DFT results

Compound; Space group; System; Theory; Remark; Result
cubic zirconium monocarbide; Fm-3m; interstitial Ag diffusion; HSE06 on r2SCAN geometries; "not checked against measurements; a hybrid on so coarse a k-mesh is unreliable in a metal"; migration barrier (in all three dimensions) 2.86 eV
diffusion of the pair of substitutional Si and a vacancy on Al sites along the Σ5 (310)[001] symmetric tilt grain boundary in CsCl-type IrAl; -; -; RPBE; not checked against measurements; "migration barrier (along [001]) 1.14 eV; migration barrier (along [1-30]) 3.48 eV; migration barrier in the easiest direction minus the bulk's -1.18 eV; migration barrier in the easiest direction minus the bulk's, plus the segregation energy -1.44 eV"
orthorhombic titanium disilicide; Cmcm; interstitial Mg diffusion, a < c < b; DFT (r2SCAN); not checked against measurements; "migration barrier (along [100]) 1.32 eV; migration barrier (within the (010) plane) 1.41 eV; migration barrier (in all three dimensions) 1.86 eV; solution energy at the highest saddle (against bulk Mg) 6.15 eV"
trigonal divanadium nitride; P-31m; Zr diffusion by exchange with a vacancy, V-site substitutional–vacancy pair, vacancy also on the V site; RPBE on r2SCAN geometries; "not checked against measurements; activation energies built on it missed their lab check"; "migration barrier (along [001]) 2.53 eV; upper bound on the migration barrier (in all three dimensions) 2.55 eV; top of the highest hop in which the guest moves (above the lowest guest-vacancy pair) 1.80 eV"